{"compound": "bare tetragonal SrTiO3(001), SrO-ended", "system": "ordered monolayer of the amine C8H19N (R-NH2 → RNH2*, R = octyl), 4.95 molecules per nm², 3 per cell", "method": "rev-vdW-DF2", "remark": "this kind of calculation missed its lab check; such changes were mostly too negative", "ΔWF upon coating (vacuum-level offset, band bending not included) [eV]": -0.54}
{"compound": "unfunctionalized TiC(100)", "system": "ordered monolayer of the thiol C12H26S (R-SH → RS* + ½ H2, R = dodecyl), 4.29 molecules per nm², 2 per cell", "method": "optB88-vdW on rev-vdW-DF2 geometries", "remark": "this kind of calculation missed its lab check; such changes were mostly too negative; noisy by about 0.05 eV", "coating-induced work function change [eV]": -0.78}
{"compound": "clean monoclinic HfO₂(001)", "system": "ordered monolayer of the phosphonic acid C6H6F9O3P (R-PO(OH)2 → RPO3H* + H*, R = 1H,1H,2H,2H-perfluorohexyl, H* on a surface anion), 3.79 molecules per nm², 1 per cell", "method": "r2SCAN+rVV10 on rev-vdW-DF2 geometries", "remark": "this kind of calculation missed its lab check; such changes were mostly too negative; the surface may rebuild to a lower form", "ΔWF upon coating (vacuum-level offset, band bending not included) [eV]": 0.14}
{"compound": "adsorbate-free Ni(111) surface", "system": "ordered monolayer of the alkyne C12H5F17 (R-C≡CH → RCC* + ½ H2, R = 1H,1H,2H,2H-perfluorodecyl), 2.4 molecules per nm², 1 per cell", "method": "r2SCAN+rVV10 on rev-vdW-DF2 geometries", "remark": "this kind of calculation missed its lab check; such changes were mostly too negative", "coating-induced work function change [eV]": -0.70}
{"compound": "uncoated rutile-phase SnO₂(110)", "system": "ordered monolayer of the carboxylic acid C7HF5O2 (R-COOH → RCOO* + H*, R = pentafluorophenyl, H* on a surface anion), 2.33 molecules per nm², 1 per cell", "method": "optB88-vdW on rev-vdW-DF2 geometries", "remark": "this kind of calculation missed its lab check; sensitive to the slab's thickness; such changes were mostly too negative", "ΔWF upon coating (vacuum-level offset, band bending not included) [eV]": -1.28}
{"compound": "unfunctionalized GaN(101̄0)", "system": "ordered monolayer of the carboxylic acid C12H25NO2 (R-COOH → RCOO* + H*, R = 11-aminoundecyl, H* on a surface anion), 2.43 molecules per nm², 2 per cell", "method": "rev-vdW-DF2", "remark": "this kind of calculation missed its lab check; such changes were mostly too negative", "ΔWF upon coating (vacuum-level offset, band bending not included) [eV]": -1.25}
{"compound": "adsorbate-free Ir(111) surface", "system": "ordered monolayer of the phosphonic acid C6H2F5O3P (R-PO(OH)2 → RPO3H* + ½ H2, R = pentafluorophenyl), 3.14 molecules per nm², 2 per cell", "method": "r2SCAN+rVV10 on rev-vdW-DF2 geometries", "remark": "this kind of calculation missed its lab check; such changes were mostly too negative", "coating-induced work function change [eV]": -0.93}
{"compound": "adsorbate-free Ru(0001) surface", "system": "ordered monolayer of the carboxylic acid C19H38O2 (R-COOH → RCOO* + ½ H2, R = octadecyl), 3.97 molecules per nm², 1 per cell", "method": "rev-vdW-DF2", "remark": "this kind of calculation missed its lab check; such changes were mostly too negative", "coating-induced work function change [eV]": -1.71}
{"compound": "bare α-Al2O3(1-102)", "system": "ordered monolayer of the amine C8H19N (R-NH2 → RNH2*, R = octyl), 4.11 molecules per nm², 1 per cell", "method": "BEEF-vdW on rev-vdW-DF2 geometries", "remark": "this kind of calculation missed its lab check; such changes were mostly too negative", "ΔWF upon coating (vacuum-level offset, band bending not included) [eV]": -2.17}
{"compound": "adsorbate-free Ag(111) surface", "system": "ordered monolayer of the amine C10H6F17N (R-NH2 → RNH2*, R = 1H,1H,2H,2H-perfluorodecyl), 2.32 molecules per nm², 1 per cell", "method": "rev-vdW-DF2", "remark": "this kind of calculation missed its lab check; such changes were mostly too negative", "coating-induced work function change [eV]": -0.94}
{"compound": "bare WC(0001), ending in W", "system": "ordered monolayer of the carboxylic acid C9H18O2 (R-COOH → RCOO* + ½ H2, R = octyl), 4.55 molecules per nm², 1 per cell", "method": "r2SCAN+rVV10 on rev-vdW-DF2 geometries", "remark": "this kind of calculation missed its lab check; such changes were mostly too negative; a carboxylate has bent over, and binds through its carbon too", "coating-induced work function change [eV]": -0.74}
{"compound": "Si(111), with one OH on each top Si atom", "system": "ordered monolayer of the aminosilane C22H49NSi (O-H* + R-SiMe2(NMe2) → O-SiMe2R* + HNMe2, R = octadecyl), 3.13 molecules per nm², 2 per cell", "method": "BEEF-vdW on rev-vdW-DF2 geometries", "remark": "this kind of calculation missed its lab check; such changes were mostly too negative", "ΔWF upon coating (vacuum-level offset, band bending not included) [eV]": -0.33}
{"compound": "unfunctionalized ZrN(100)", "system": "ordered monolayer of the carboxylic acid C11H5F17O2 (R-COOH → RCOO* + ½ H2, R = 1H,1H,2H,2H-perfluorodecyl), 3.18 molecules per nm², 2 per cell", "method": "r2SCAN+rVV10 on rev-vdW-DF2 geometries", "remark": "this kind of calculation missed its lab check; such changes were mostly too negative", "coating-induced work function change [eV]": 1.23}
{"compound": "unfunctionalized RuAl(110)", "system": "ordered monolayer of the phosphonic acid C12H11O3P (R-PO(OH)2 → RPO3H* + ½ H2, R = biphenyl-4-yl), 3.19 molecules per nm², 2 per cell", "method": "BEEF-vdW on rev-vdW-DF2 geometries", "remark": "this kind of calculation missed its lab check; r2SCAN+rVV10's magnetism here may be an artefact; such changes were mostly too negative", "coating-induced work function change [eV]": -1.59}
{"compound": "adsorbate-free Al(111) surface", "system": "ordered monolayer of the amine C8H19N (R-NH2 → RNH2*, R = octyl), 4.15 molecules per nm², 2 per cell", "method": "BEEF-vdW on rev-vdW-DF2 geometries", "remark": "this kind of calculation missed its lab check; such changes were mostly too negative; a thicker slab binds a little more weakly; its size may be too small, as electrons may leak into the layer", "coating-induced work function change [eV]": -2.40}
{"compound": "uncoated rutile-phase GeO₂(110)", "system": "ordered monolayer of the amine C10H6F17N (R-NH2 → RNH2*, R = 1H,1H,2H,2H-perfluorodecyl), 3.74 molecules per nm², 2 per cell", "method": "rev-vdW-DF2", "remark": "this kind of calculation missed its lab check; sensitive to the slab's thickness; such changes were mostly too negative", "ΔWF upon coating (vacuum-level offset, band bending not included) [eV]": -1.88}
{"compound": "unfunctionalized Cu₂O(111)", "system": "ordered monolayer of the carboxylic acid C12H25NO2 (R-COOH → RCOO* + H*, R = 11-aminoundecyl, H* on a surface anion), 4.84 molecules per nm², 3 per cell", "method": "BEEF-vdW on rev-vdW-DF2 geometries", "remark": "this kind of calculation missed its lab check; such changes were mostly too negative; a non-stoichiometric surface may be more stable; not every molecule is bonded to the surface; protons moved, so the layer isn't quite the equation's product; includes a rearrangement of the surface", "ΔWF upon coating (vacuum-level offset, band bending not included) [eV]": -2.22}
{"compound": "unfunctionalized MgO(100)", "system": "ordered monolayer of the phosphonic acid C12H27O3P (R-PO(OH)2 → RPO3H* + H*, R = dodecyl, H* on a surface anion), 3.25 molecules per nm², 2 per cell", "method": "rev-vdW-DF2", "remark": "this kind of calculation missed its lab check; such changes were mostly too negative", "ΔWF upon coating (vacuum-level offset, band bending not included) [eV]": 1.05}
{"compound": "unfunctionalized TiN(100)", "system": "ordered monolayer of the thiol C11H25NS (R-SH → RS* + ½ H2, R = 11-aminoundecyl), 3.2 molecules per nm², 2 per cell", "method": "optB88-vdW on rev-vdW-DF2 geometries", "remark": "this kind of calculation missed its lab check; such changes were mostly too negative; noisy by about 0.05 eV", "coating-induced work function change [eV]": -0.11}
{"compound": "clean monoclinic ZrO₂(1̄11)", "system": "ordered monolayer of the carboxylic acid C7HF5O2 (R-COOH → RCOO* + H*, R = pentafluorophenyl, H* on a surface anion), 2.25 molecules per nm², 1 per cell", "method": "r2SCAN+rVV10 on rev-vdW-DF2 geometries", "remark": "this kind of calculation missed its lab check; such changes were mostly too negative", "ΔWF upon coating (vacuum-level offset, band bending not included) [eV]": -0.38}
{"compound": "bare β-Ga₂O₃(010)", "system": "ordered monolayer of the carboxylic acid C9H18O2 (R-COOH → RCOO* + H*, R = octyl, H* on a surface anion), 4.37 molecules per nm², 3 per cell", "method": "r2SCAN+rVV10 on rev-vdW-DF2 geometries", "remark": "this kind of calculation missed its lab check; such changes were mostly too negative", "ΔWF upon coating (vacuum-level offset, band bending not included) [eV]": -1.92}
{"compound": "adsorbate-free Ta(110) surface", "system": "ordered monolayer of the phosphonic acid C12H24F3O3P (R-PO(OH)2 → RPO3H* + ½ H2, R = 12,12,12-trifluorododecyl), 3.72 molecules per nm², 2 per cell", "method": "optB88-vdW on rev-vdW-DF2 geometries", "remark": "this kind of calculation missed its lab check; such changes were mostly too negative; noisy by about 0.05 eV", "coating-induced work function change [eV]": -0.86}